compound; symmetry; system; theory; remark; result
diamond cubic Si; No. 227; N–vacancy defect pair (NSi–VSi), in the lowest-energy configuration along its migration path; HSE06; the same calculation in r2SCAN missed its lab check; "trace of the relaxation volume tensor for q = -1, E_F at the VBM -32.5 Å³; ΔV_rel (q = -1, E_F = E_C) -29.7 Å³"
fluorite-type CoSi₂; No. 225; Sb substituting for Co (SbCo); r²SCAN; not checked against measurements; "relaxation volume ΔV_rel 20.7 Å³; rate of change of formation energy with (001) in-plane biaxial tensile strain -204 meV/%; strain derivative of the defect formation energy under uniaxial tension along [100] -64 meV/%"
α-Al2O3; R-3c; Ca on Al's site, in its lowest form at each charge; HSE06; not checked against measurements; "trace of the relaxation volume tensor for q = -1, E_F at the VBM 12.7 Å³; ΔV_rel (q = -1, E_F = E_C) 4.5 Å³; dE_f/dε_∥ ((001) biaxial strain, tension positive, charge state -1, E_F = E_VBM) -473 meV/%; strain coefficient of the formation energy for uniaxial stress along [100], tension positive, charge state q = -1, E_F = VBM -166 meV/%"
monoclinic ZrO2; P21/c; Cd on Zr's site, in its lowest form at each charge; r²SCAN; not checked against measurements; "trace of the relaxation volume tensor for q = -2, E_F at the VBM 8.2 Å³; ΔV_rel (q = -2, E_F = E_C) 8.0 Å³; dE_f/dε_∥ ((001) biaxial strain, tension positive, charge state -2, E_F = E_VBM) -178 meV/%; strain coefficient of the formation energy for uniaxial stress along [100], tension positive, charge state q = -2, E_F = VBM -107 meV/%"
monoclinic HfO₂; No. 14; Os substituting for Hf (OsHf), lowest-energy configuration for each charge state; r²SCAN; not checked against measurements; defect relaxation volume for q = 0 -0.6 Å³
cubic Ru; No. 225; Pb substituting for Ru at an intrinsic stacking fault (ISF) on (111); r2SCAN (VASP); -; relaxation volume Ω_rel in the bulk-like region distant from the fault 9.4 Å³
4H-SiC; No. 186; Bi–vacancy defect pair (BiSi–VSi), in the lowest-energy configuration along its migration path; PBEsol; "a rival form or path lies close; not checked against measurements"; "trace of the relaxation volume tensor for q = +1, E_F at the VBM 1.4 Å³; ΔV_rel (q = +1, E_F = E_C) 1.6 Å³"
InGaZnO4; P2/m; Tc on Ga's site, with its cations ordered, in its lowest form at each charge; r²SCAN; not checked against measurements; defect relaxation volume for q = 0 7.0 Å³
monoclinic ordered Hf₀.₅Zr₀.₅O₂; No. 7; W interstitial (Wᵢ), ordered alloy, at the energy minimum of the migration path; r²SCAN; "a rival form or path lies close; not checked against measurements"; "trace of the relaxation volume tensor for q = +2, E_F at the VBM 16.8 Å³; ΔV_rel (q = +2, E_F = E_C) 20.9 Å³"
wurtzite AlN; -; H–N defect pair (Hᵢ–Nᵢ), lowest-energy configuration for each charge state; DD-r2SCAN; not checked against measurements; "defect relaxation volume for q = 0 11.7 Å³; dE_f/dε for biaxial strain in the (001) plane, tension positive, q = 0 -171 meV/%; lowest slope of formation energy vs. tensile strain among defect orientations, uniaxial stress along [100], charge 0 -87 meV/%; highest slope of formation energy vs. tensile strain among defect orientations, uniaxial stress along [100], charge 0 -17 meV/%"
C54 TiSi₂; No. 70; Mg substituting for Ti (MgTi); PBEsol; not checked against measurements; "relaxation volume ΔV_rel 5.4 Å³; rate of change of formation energy with (001) in-plane biaxial tensile strain -47 meV/%; strain derivative of the defect formation energy under uniaxial tension along [100] -4 meV/%"
cubic ZnS; -; Cu interstitial (Cuᵢ), in the lowest-energy configuration along its migration path; PBEsol; not checked against measurements; "trace of the relaxation volume tensor for q = +1, E_F at the VBM 11.4 Å³; ΔV_rel (q = +1, E_F = E_C) 20.1 Å³"
monoclinic CuAl; No. 12; interstitial Cu (Cuᵢ), β = 125°; r²SCAN; -; "defect relaxation volume (240-site supercell) 8.4 Å³; minimum interatomic distance between the defect atom and Al 2.36 Å; Bader net charge of the copper atom forming the defect -1.69 e"
hexagonal La2O3; P-3m1; Si on La's site next to interstitial O, in its lowest form at each charge; r²SCAN; "the pair may not be bound; not checked against measurements"; "trace of the relaxation volume tensor for q = +1, E_F at the VBM 10.7 Å³; ΔV_rel (q = +1, E_F = E_C) 11.0 Å³; dE_f/dε_∥ ((001) biaxial strain, tension positive, charge state +1, E_F = E_VBM) 214 meV/%; dE_f/dε for uniaxial stress ∥ [100] (ε > 0 in tension, q = +1, E_F = E_VBM, min. over orientations) -23 meV/%; upper limit over orientations of the formation energy vs. tensile strain slope, uniaxial stress along [100], charge +1, Fermi energy at the valence band edge 73 meV/%"
NiSi2; Fm-3m; Au on Ni's site; RPBE; not checked against measurements; "relaxation volume ΔV_rel 15.5 Å³; rate of change of formation energy with (001) in-plane biaxial tensile strain -78 meV/%; strain derivative of the defect formation energy under uniaxial tension along [100] -23 meV/%"
rutile SnO₂; -; In substituting for Sn (InSn), lowest-energy configuration for each charge state; HSEsol; not checked against measurements; "trace of the relaxation volume tensor for q = +1, E_F at the VBM 6.2 Å³; ΔV_rel (q = +1, E_F = E_C) 14.8 Å³"
monoclinic Ga₂O₃; -; N interstitial (Nᵢ), lowest-energy configuration for each charge state; HSE06; not checked against measurements; "trace of the relaxation volume tensor for q = -1, E_F at the VBM 8.9 Å³; ΔV_rel (q = -1, E_F = E_C) 1.5 Å³; dE_f/dε_∥ ((001) biaxial strain, tension positive, charge state -1, E_F = E_VBM) -67 meV/%; strain coefficient of the formation energy for uniaxial stress along [100], tension positive, charge state q = -1, E_F = VBM 13 meV/%"
B2 RuAl; No. 221; Ti substituting for Al (TiAl); RPBE; not checked against measurements; "relaxation volume ΔV_rel 2.3 Å³; rate of change of formation energy with (001) in-plane biaxial tensile strain -29 meV/%; strain derivative of the defect formation energy under uniaxial tension along [100] -10 meV/%"
L12 Al₃Sc; -; Sb substituting for Sc (SbSc); PBEsol; not checked against measurements; "relaxation volume ΔV_rel 11.2 Å³; rate of change of formation energy with (001) in-plane biaxial tensile strain -100 meV/%; strain derivative of the defect formation energy under uniaxial tension along [100] -41 meV/%"
alpha-quartz SiO₂; No. 154; C–F defect pair (CSi–FO), lowest-energy configuration for each charge state; HSE06; not checked against measurements; defect relaxation volume for q = 0 -3.4 Å³
fcc Rh; -; substitutional Re (ReRh); RPBE; the same calculation in PBEsol missed its lab check; "relaxation volume ΔV_rel 0.5 Å³; rate of change of formation energy with (111) in-plane biaxial tensile strain -12 meV/%; strain derivative of the defect formation energy under uniaxial tension along [100] -3 meV/%"
zincite (ZnO); -; P substituting for O (PO), lowest-energy configuration for each charge state; DD-r2SCAN; not checked against measurements; "defect relaxation volume for q = 0 13.5 Å³; dE_f/dε for biaxial strain in the (001) plane, tension positive, q = 0 -148 meV/%; lowest slope of formation energy vs. tensile strain among defect orientations, uniaxial stress along [100], charge 0 -53 meV/%; highest slope of formation energy vs. tensile strain among defect orientations, uniaxial stress along [100], charge 0 -34 meV/%"
C; Fd-3m; B on C's site next to a vacancy of C, in its lowest form at each charge; HSE06; -; "trace of the relaxation volume tensor for q = -1, E_F at the VBM 1.2 Å³; ΔV_rel (q = -1, E_F = E_C) 0.3 Å³; dE_f/dε_∥ ((001) biaxial strain, tension positive, charge state -1, E_F = E_VBM) -61 meV/%; dE_f/dε for uniaxial stress ∥ [110] (ε > 0 in tension, q = -1, E_F = E_VBM, min. over orientations) -90 meV/%; upper limit over orientations of the formation energy vs. tensile strain slope, uniaxial stress along [110], charge -1, Fermi energy at the valence band edge 30 meV/%"
MnP-type NiSi; No. 62; S substituting for Ni (SNi); PBEsol; not checked against measurements; "relaxation volume ΔV_rel 9.9 Å³; rate of change of formation energy with (001) in-plane biaxial tensile strain -96 meV/%; strain derivative of the defect formation energy under uniaxial tension along [100] 4 meV/%"
ZB InP; -; O–O defect pair (OP–OP), lowest-energy configuration for each charge state; r²SCAN; -; "defect relaxation volume for q = 0 -35.9 Å³; lowest (most negative or least positive) strain derivative of the formation energy among defect orientations, (001) biaxial tension, q = 0 122 meV/%; (dE_f/dε_∥)_max over orientations, (001) biaxial strain, tension positive, q = 0 147 meV/%; lowest slope of formation energy vs. tensile strain among defect orientations, uniaxial stress along [110], charge 0 5 meV/%; highest slope of formation energy vs. tensile strain among defect orientations, uniaxial stress along [110], charge 0 116 meV/%"
zinc-blende SiGe; F-43m; interstitial Fe, an ordered alloy, in its lowest form at each charge; r²SCAN; not checked against measurements; "defect relaxation volume for q = 0 2.3 Å³; dE_f/dε for biaxial strain in the (001) plane, tension positive, q = 0 -15 meV/%; dE_f/dε (uniaxial stress ∥ [110], tensile ε > 0, q = 0) -7 meV/%"
orthorhombic Cu₃Al; No. 59; interstitial Cu (Cuᵢ), two copper atoms sharing one Cu site, aligned roughly along ⟨10-1⟩, axes chosen so that a < b; r²SCAN; -; "defect relaxation volume (128-site supercell) 21.6 Å³; net atomic charge of interstitial Cu from Bader analysis -0.71 e"
zinc-blende GaAs; -; Ti substituting for Ga (TiGa), lowest-energy configuration for each charge state; HSE06; -; "defect relaxation volume for q = 0 6.1 Å³; lowest (most negative or least positive) strain derivative of the formation energy among defect orientations, (001) biaxial tension, q = 0 -41 meV/%; (dE_f/dε_∥)_max over orientations, (001) biaxial strain, tension positive, q = 0 -12 meV/%; lowest slope of formation energy vs. tensile strain among defect orientations, uniaxial stress along [110], charge 0 -20 meV/%; highest slope of formation energy vs. tensile strain among defect orientations, uniaxial stress along [110], charge 0 -6 meV/%"
α-quartz GeO₂; -; F–vacancy defect pair (FO–VGe), lowest-energy configuration for each charge state; r²SCAN; not checked against measurements; "trace of the relaxation volume tensor for q = -1, E_F at the VBM -15.5 Å³; ΔV_rel (q = -1, E_F = E_C) -22.1 Å³; dE_f/dε_∥ ((001) biaxial strain, tension positive, charge state -1, E_F = E_VBM) 97 meV/%; dE_f/dε for uniaxial stress ∥ [100] (ε > 0 in tension, q = -1, E_F = E_VBM, min. over orientations) -21 meV/%; upper limit over orientations of the formation energy vs. tensile strain slope, uniaxial stress along [100], charge -1, Fermi energy at the valence band edge 102 meV/%"
Mo; Im-3m; P on Mo's site; r²SCAN; the same calculation in PBEsol missed its lab check; "relaxation volume ΔV_rel -4.6 Å³; rate of change of formation energy with (110) in-plane biaxial tensile strain 86 meV/%; strain derivative of the defect formation energy under uniaxial tension along [100] 39 meV/%"
wurtzite GaN; P63mc; Zn on Ga's site, in its lowest form at each charge; DD-r2SCAN; not checked against measurements; "defect relaxation volume for q = 0 2.3 Å³; dE_f/dε for biaxial strain in the (001) plane, tension positive, q = 0 -24 meV/%; lowest slope of formation energy vs. tensile strain among defect orientations, uniaxial stress along [100], charge 0 -36 meV/%; highest slope of formation energy vs. tensile strain among defect orientations, uniaxial stress along [100], charge 0 6 meV/%"
zinc-blende GaP; No. 216; Si substituting for Ga (SiGa), lowest-energy configuration for each charge state; HSE06; not checked against measurements; "trace of the relaxation volume tensor for q = +1, E_F at the VBM -3.2 Å³; ΔV_rel (q = +1, E_F = E_C) -6.4 Å³; dE_f/dε_∥ ((001) biaxial strain, tension positive, charge state +1, E_F = E_VBM) 20 meV/%; strain coefficient of the formation energy for uniaxial stress along [110], tension positive, charge state q = +1, E_F = VBM 10 meV/%"